Computed values

FeNi$_{2}$Al$_{3}$ in P$\bar{3}$m1, No. 164, double counting: fixed, kelvin: 600 by r²SCAN+DMFT at 600 K with a fixed double counting → magnetic ions' share of the states at the poorer edge of the gap by DMFT, taken as 0 if there is no gap or a wide band sets it 0.00 %
B2O3 in Pbcn by r²SCAN0 → calculated band gap 11.92 eV; vs lab value: B2O3 (α, hexagonal, P3121): band gap = 9.0 eV
MgB$_{13}$H$_{11}$ in C2/m, No. 12, (001) slab by r2SCAN → surface energy 0.52 J/m2
TaVO5 in P4/n by r2SCAN → bulk modulus 53 GPa
RbTlI$_{2}$Br$_{2}$ in C2/c, No. 15 by derived from DFT (r²SCAN) → band gap of the r2SCAN run from which G0W0 starts 1.71 eV
InTiIrO5 in Pnma by r²SCAN+U → calculated least direct gap 1.43 eV
Ba$_{6}$Ca$_{3}$SiSb$_{2}$N$_{2}$ in P$\bar{3}$m1, No. 164 by r²SCAN+rVV10 → shear modulus 20 GPa, Young's modulus 50 GPa
Cs$_{3}$Cd$_{2}$VS$_{6}$ in C2/c, No. 15 by HSE06 → calculated least direct gap 1.98 eV, calculated band gap with spin-orbit coupling 1.98 eV
ScZrAsTe3 in Pmmm by r2SCAN → formation energy -1.05 eV/atom
CuHgS$_{4}$ in P$\bar{4}$, No. 81 by r²SCAN+rVV10 → density 5.31 g/cm³, cohesive energy 2.92 eV/atom
CsRbNiIrO$_{6}$ in R$\bar{3}$m, No. 166 by r2SCAN → volume 14.3 Å³/atom
WFeB in Pnma, No. 62, double counting: fixed, kelvin: 600 by r²SCAN+DMFT at 600 K with a fixed double counting, paramagnetic → paramagnet's gap by DMFT 0.0 eV